{"formula": "MnS2", "sg": "R-3m", "case": "+1.2% biaxial strain in the (0001) plane", "xc": "r²SCAN+rVV10", "min. optical phonon freq. at Γ (imag. as negative) [cm^-1]": 259.1}
{"formula": "Nb2Cr3Mo", "sg": "R-3m", "xc": "SevenNet-0 (machine-learned potential)", "shear modulus (VRH average) [GPa]": 37.61, "Hill-averaged Young's modulus [GPa]": 106.4, "maximum zone-centre vibrational frequency of the computational cell [cm^-1]": 282.4, "enthalpy of mixing ΔH_mix from the Fd3̄m end members NbCr₂ and NbMo₂ [meV/atom]": 2.466, "isotropic Poisson ratio (VRH)": 0.415, "aggregate compressional wave velocity V_P [km/s]": 5.613}
{"formula": "PoCl", "sg": "No. 12", "case": "(001) in-plane biaxial strain of +2.25%", "xc": "LDA", "remark": "doubtful: it relaxed to a cell whose proportions differ from the given one's by over 8%", "cell volume per atom [Å3/atom]": 29}
{"formula": "LaCoSn₅ intermetallic", "sg": "No. 123", "xc": "r2SCAN", "cell volume per atom [Å3/atom]": 24}
{"formula": "Cr₆AlGaN₂ (chromium aluminum gallium nitride)", "sg": "No. 225", "xc": "PBEsol", "cell volume per atom [Å3/atom]": 11}
{"formula": "ScSbO₄", "sg": "No. 65", "case": "-1.6% uniaxial deformation along [010]", "xc": "r2SCAN", "min. optical phonon freq. at Γ (imag. as negative) [cm^-1]": 116.5, "average lattice thermal conductivity at 300 K [W/m-K]": 38.29, "Tr(κ_L)/3 at 300 K with zero isotopic mass variance [W/m-K]": 38.52}
{"formula": "SrAl2Zn2Ga2", "sg": "R-3m", "xc": "HSE06", "density of states within about 0.2 eV of the Fermi energy [states/eV per atom]": 0.328}
{"formula": "cubic MoBaO₃", "case": "-1% uniaxial deformation along [001]", "xc": "HSE06", "min. optical phonon freq. at Γ (imag. as negative) [cm^-1]": 142.9}
{"formula": "Mn₄AlC (manganese aluminum carbide)", "sg": "No. 97", "xc": "RPA@r²SCAN", "formation enthalpy [eV/atom]": 0.3}
{"formula": "gamma-CuTi", "case": "ε_biax = +3% in the (110) plane, all other strains zero", "xc": "r2SCAN", "average nearest-neighbor distance [Å]": 2.601, "minimum first-shell distance around Cu [Å]": 2.554, "distance from Cu to its farthest first-shell neighbor [Å]": 2.793}
{"formula": "YRhAgZn", "sg": "F-43m", "xc": "PBEsol", "remark": "without LO-TO splitting", "highest-frequency Γ mode without LO–TO splitting [cm^-1]": 187}
{"formula": "LuNbO₄ (lutetium niobate)", "sg": "No. 12", "xc": "HISS", "theoretical bandgap energy [eV]": 5.7}
{"formula": "WZnSrBaO₆", "sg": "No. 216", "xc": "SevenNet-0 (machine-learned potential)", "min. optical phonon freq. at Γ (imag. as negative) [cm^-1]": -91.62}
{"formula": "NaCuF6", "sg": "R-3m", "case": "at 1.5 GPa", "xc": "HSE06", "theoretical bandgap energy [eV]": 2.3}
{"formula": "Hf2SnGeO8", "sg": "I-4m2", "xc": "PBEsol", "electron effective mass m* [m_e]": 0.41}
{"formula": "GdLaON", "sg": "P2/m", "xc": "r2SCAN", "K_0 [GPa]": 145}